DFT results

At the r2SCAN meta-GGA level, Cr3ReB2 (Pmc21) shows a net magnetic moment of 0.00 μB/atom.
According to r2SCAN meta-GGA, Cd2Os2O7 (Fd-3m) has a volume of 12.1 Å³/atom.
At the r2SCAN meta-GGA level, Co2ZnGa2 (C2/m) shows a largest atomic moment of 1.33 μB, a magnetisation of 0.00 T, a size of the spin polarisation at Fermi level of 0.0 % and a lead of parallel spins over the best other order of -34 meV per magnetic atom.
According to r²SCANh, KNaHf2O5 (Cmcm, orthorhombic) has a volume of 13.6 Å³/atom.
According to HSE06 hybrid DFT, Fe3CrO6 (Pc) has a largest atomic moment of 3.93 μB, a magnetisation of 0.00 T and a lead of parallel spins over the best other order of -187 meV per magnetic atom.
According to r2SCAN meta-GGA, PrPt (Cmcm) has a formation energy of -1.22 eV/atom. Measurements on it find a formation enthalpy of -206.9 kJ/mol (298 K, high temperature calorimetry).
According to GGA-PBE, FeCo2B (Cmcm) has a formation energy of -0.21 eV/atom.
According to r2SCAN meta-GGA, LuSbTe (P4/nmm, tetragonal) has a shear modulus of 35 GPa and a Young's modulus of 89 GPa.
At the r2SCAN meta-GGA level, Er3NiAl3Si2 (P-62m) shows a formation energy of -0.78 eV/atom.
According to r2SCAN meta-GGA, Zn2GaCr3O8 (R-3m, rhombohedral) has a largest atomic moment of 2.42 μB, a magnetisation of 0.00 T and a lead of parallel spins over the best other order of -26 meV per magnetic atom.
According to r2SCAN meta-GGA, a (1 1 0)-oriented surface of ZrNbRu2 (Fm-3m, cubic) has a surface energy of 1.92 J/m2.
At the GGA-PBE level, Ti3W5Cu6 (P4/mmm) shows a density of 11.71 g/cm³, an energy above competing phases of 47 meV/atom, a cohesive energy of 5.67 eV/atom and a states at Fermi level of 0.67 per eV per atom.
According to r2SCAN meta-GGA, TaW4B3 (I4/mcm, tetragonal) (spin polarization neglected) has a formation energy of -0.33 eV/atom.
According to GGA-PBE, Cs2CuAlBr6 (C2, monoclinic) has a volume of 47.9 Å³/atom.
At the r²SCAN+U+rVV10 level, K2NiCl5 (P4/mmm) shows a largest atomic moment of 1.10 μB, a magnetisation of 0.00 T and a lead of parallel spins over the best other order of -64 meV per magnetic atom.
According to r2SCAN meta-GGA, K3FeTe2O9 (R-3m) has a formation energy of -1.46 eV/atom.
At the r2SCAN meta-GGA level, DyAuGe (P63mc, hexagonal) shows a density of 11.54 g/cm³, an energy above competing phases of -100 meV/atom and a states at Fermi level of 0.12 per eV per atom.
At the r2SCAN meta-GGA level, NbCoGe (F-43m, cubic) shows a net magnetic moment of 0.00 μB/atom.
According to r²SCAN+U+rVV10, tricobalt tellurate (Co3TeO6) (R3, rhombohedral) has a formation energy of -1.28 eV/atom.
At the GGA-PBE level, Pd4Sn (I4/m, tetragonal) shows a volume of 16.2 Å³/atom.
At the r2SCAN meta-GGA level, UFe4Al8 (I4/mmm) shows a formation energy of -0.31 eV/atom.
According to r²SCAN+U, Cs2CoGaO4 (C2, monoclinic) has a formation energy of -1.71 eV/atom.
According to r²SCAN+rVV10, RbTe2O6 (Fd-3m) has a theoretical band gap of 0.00 eV.
According to GGA-PBE, Tl3SbS3 (R3m, rhombohedral) has a density of 6.48 g/cm³, an energy above competing phases of 0 meV/atom and a cohesive energy of 2.90 eV/atom.